## Os(0001)/Ta₃N₅(011) interface
r²SCAN+rVV10 with HSE06 band edges results
n-type SBH: 0.45 eV

## ZnCl₂(100)/SnS₂(0001) heterointerface
r²SCAN+rVV10 with HSE06 band edges results
valence-band edge of ZnCl₂ above that of SnS₂: -0.15 eV
conduction-band edge of ZnCl₂ above that of SnS₂: 3.13 eV

## Pm-3m VTc(100) on I-42d AgInTe2(001)
r²SCAN+rVV10 with HSE06 band edges results
remark: this method failed a lab check: a barrier's change between two metals on one substrate
n-type SBH: 0.41 eV
p-type SBH: 0.39 eV

## I4/mmm WSi2(110) on P-4m2 Si3Ge(110) [diamond structure (100)]
r²SCAN+rVV10 results
remark: this method failed a lab check: work of separation
work of separation (WoS): 2.66 J/m^2

## Ba0.5Pb0.5Hf0.25Ti0.75O3/KTaO3 on CaZrO3(001)
a dielectric-dependent hybrid with spin–orbit coupling results
remark: this method failed a lab check: barrier for electrons
conduction-band edge of KTaO₃ above that of Ba₀.₅Pb₀.₅Hf₀.₂₅Ti₀.₇₅O₃: 0.239 eV

## Nb₅Te₄(110) on Ti₅Te₄(110)
r²SCAN+rVV10 results
work of separation (WoS): 0.71 J/m^2
shortest nearest-neighbor distance across the interface: 2.74 Å
contact potential difference Φ(Nb₅Te₄) − Φ(Ti₅Te₄): 0.25 eV

## Al(111) on LaNi₂(111)
r²SCAN+rVV10 results
shortest nearest-neighbor distance across the interface: 2.41 Å

## Re₃W on an a-ZrO₂ substrate
r²SCAN with HSE06 band edges results
remark: a learned potential made the glass; doubtful
p-type SBH: 3.626 eV

## Cu₂O(111)/LiO(0001) heterointerface
r²SCAN+rVV10 with HSE06 band edges results
valence-band edge of Cu₂O above that of LiO: 0.33 eV
conduction-band edge of Cu₂O above that of LiO: -2.08 eV

## Al(110) on V₃Sb(110)
r²SCAN+rVV10 results
work of separation (WoS): 4.57 J/m^2
shortest nearest-neighbor distance across the interface: 2.46 Å
contact potential difference Φ(Al) − Φ(V₃Sb): 0.41 eV

## HfMo₂ contact to GaSb(100)
r²SCAN with HSE06 band edges results
remark: this method failed its lab check
n-type SBH: 0.35 eV
p-type SBH: 0.19 eV

## P-4m2 Ga2AsP(100) [zincblende (110)] on I-42d ZnSnP2(110)
r²SCAN+rVV10 results
interfacial separation energy per unit area: 1.96 J/m^2
distance between the closest film and substrate atoms: 2.34 Å
interfacial dipole: 0.00 eV

## HfSi(001) on hexagonal CdSe(112̄0)
r²SCAN+rVV10 results
remark: this method failed a lab check: work of separation
work of separation (WoS): 1.14 J/m^2

## ZrIr₃ contact to GaAs(110)
r2SCAN results
energy per unit interface area: 0.41 J/m^2

## Ta₂Si contact to InAs(110)
r²SCAN with HSE06 band edges results
remark: this method failed its lab check
n-type SBH: -0.41 eV
p-type SBH: 0.66 eV

## TiH₂(112) on TiO₂(100) (P4₂/mnm)
r²SCAN+rVV10 results
remark: this method failed a lab check: work of separation
work of separation (WoS): 2.25 J/m^2

## Zr₃Fe on an a-HfO₂ substrate
r²SCAN with HSE06 band edges results
remark: a learned potential made the glass; doubtful
p-type SBH: 4.368 eV

## crystalline Mo₃NbN₄ on an a-Al₂O₃ substrate, with 4.5 interfacial O atoms per nm²
r²SCAN with HSE06 band edges results
remark: a learned potential made the glass; doubtful
p-type SBH: 3.069 eV

## F_i at the SiO₂/Si(111) interface (abrupt interface model), impurity sheet density 1.95×10¹⁴ cm⁻²
r2SCAN results
remark: another sort of site lies lower; includes band bending; an idealized interface; this method failed its lab check
dopant-induced potential step at the SiO₂/Si interface (positive when SiO₂ bands rise relative to Si): 0.18 eV

## MnPd(001) on Ni(100)
r²SCAN+rVV10 results
work of separation (WoS): 4.33 J/m^2
shortest nearest-neighbor distance across the interface: 2.36 Å
contact potential difference Φ(MnPd) − Φ(Ni): -0.42 eV

## BaSb₂O₆(101̄1) on AlGaN₂(010) [wurtzite (10-10)]
r²SCAN+rVV10 results
work of separation (WoS): 1.87 J/m^2
shortest nearest-neighbor distance across the interface: 1.91 Å
interfacial dipole: 0.05 eV

## MoSe₂(0001) on Ta₂O₅(100)
r²SCAN+rVV10 results
work of separation (WoS): 0.40 J/m^2
shortest nearest-neighbor distance across the interface: 3.04 Å
interfacial dipole: -0.14 eV

## Al_Si at the SiO₂/4H-SiC(0001) interface, impurity sheet density 0.58×10¹⁴ cm⁻²
r2SCAN results
remark: an idealized interface; this method failed its lab check
segregation energy from bulk 4H-SiC: -0.46 eV

## single-layer PbI₂ on a Rh(111) electrode
r²SCAN+rVV10 with HSE06 band edges results
remark: this method failed a lab check: a barrier's change between two contacts, against spectra
p-type SBH: 2.415 eV

## Rh₂P contact to diamond(110)
r2SCAN results
energy per unit interface area: 4.20 J/m^2

## Nb₂B₃(010) on InBr(010)
r²SCAN+rVV10 results
shortest nearest-neighbor distance across the interface: 2.90 Å
interfacial dipole: 1.21 eV

## TaO₂(100) on cubic CdS(110)
r²SCAN+rVV10 results
remark: this method failed a lab check: work of separation
work of separation (WoS): 0.36 J/m^2

## Au₂Ga contact to AlAs(110)
r²SCAN with HSE06 band edges results
remark: this method failed its lab check
n-type SBH: 1.12 eV
p-type SBH: 0.88 eV

## AuAl₂ contact to 4H-SiC(0001̄)
r²SCAN with HSE06 band edges results
remark: this method failed its lab check
n-type SBH: 2.22 eV
p-type SBH: 0.92 eV

## largely disordered Ba3W on amorphous HfO2 with 4.5 O/nm² between them
r2SCAN results
remark: a learned potential made the glass
metal work function after separation from the dielectric: 2.629 eV

## Fm-3m KCl(100) on P43212 ZnP2(001)
r²SCAN+rVV10 results
work of separation (WoS): 0.24 J/m^2
shortest nearest-neighbor distance across the interface: 2.50 Å
interfacial dipole: -1.17 eV

## Pd₃Sn contact to 4H-SiC(0001̄)
r2SCAN results
energy per unit interface area: 0.95 J/m^2